{"formula": "α-cristobalite SiO2(101) with 4.9 single silanols per nm²", "case": "reaction O-H* + Ru(EtCp)2 → O-Ru(EtCp)* + EtCpH (Ru(EtCp)2 = bis(ethylcyclopentadienyl)ruthenium) at a full inhibitor layer of (dimethylamino)trimethylsilane (bound by SiMe3(NMe2) + H* → SiC3H9* + C2H7N; 2.5 per nm²), less one molecule per cell,, 1.63 nm² cell", "xc": "optB88-vdW//r2SCAN+rVV10", "remark": "not checked against measurements", "reaction energy (from the separated reactants to the adsorbed products) [eV]": 0.25}